First-principles data

When C replacing O adjacent to Lu replacing Hf in baddeleyite-type HfO₂ (ground-state configuration in each charge state) is calculated with HSE06 (remark: the supercell may bias an open shell's anisotropy; not checked against measurements), the hydrostatic strain-induced shift in formation energy for charge state q = +2 at ΔV/V = -1.5%, with EF at the valence band maximum is 39 meV, the hydrostatic strain-induced shift in formation energy for charge state q = +2 at ΔV/V = +1.5%, with EF at the valence band maximum is -76 meV, the change in defect formation energy at -2% biaxial strain in the (001) plane for charge state +2, with the Fermi level at the VBM is 164 meV, the change in defect formation energy at +2% biaxial strain in the (001) plane for charge state +2, with the Fermi level at the VBM is -337 meV, the ΔE^f (q = +2, EF = Ev, σ ∥ [100], ε = -1%) is 8 meV and the ΔE^f (q = +2, EF = Ev, σ ∥ [100], ε = +1%) is -19 meV.